Simulation summary

CaCo2Si3 in I4/mmm, (103) surface, no spin by DFT-r2SCAN => E_surf 1.58 J/m^2
ZnSc2S4 thiospinel(1 0 0) slab by r2SCAN+rVV10 (remark: may be polar) => E_surf 0.95 J/m^2
ZrNb2C2 in Immm, (001) surface by DFT-r2SCAN => E_surf 2.72 J/m^2
MnCoB(1 0 1) slab in Fmmm by DFT-r2SCAN => E_surf 2.46 J/m^2
Sr(N3)2(1 1 3) slab in Fddd by DFT-r2SCAN => E_surf 0.31 J/m^2
Mn3Fe3Ga2(1 0 0) slab in P-4m2 by DFT-r2SCAN => E_surf 1.84 J/m^2
Ta2Be17(10-11) slab in R-3m by DFT-r2SCAN => E_surf 2.68 J/m^2
Y2Ir6B(3 1 1) slab in Fm-3m by DFT-r2SCAN => E_surf 2.50 J/m^2
stibnite Sb2S3(2 0 1) slab by r2SCAN+rVV10 => E_surf 0.30 J/m^2
RuTa3S6(0001) slab in P6_322 by r2SCAN+rVV10 => E_surf 1.19 J/m^2
ThTaB4(0 1 0) slab in Cmmm by r2SCAN+rVV10 => E_surf 2.64 J/m^2
Y2PdZn16 in R3m, (01-12) surface by DFT-r2SCAN => E_surf 1.27 J/m^2
Y3Pt5Cu2(1 0 0) slab in P4/mbm by DFT-r2SCAN => E_surf 1.41 J/m^2
chalcopyrite CuAlS2(2 1 1) slab by DFT-r2SCAN => E_surf 0.75 J/m^2
Y2Ir3Si5(0 1 0) slab in Ibam by DFT (LDA) => E_surf 1.70 J/m^2
TlBrF in P4/mbm, (001) surface by r2SCAN+rVV10 (remark: perhaps lowered by a distortion) => E_surf 0.26 J/m^2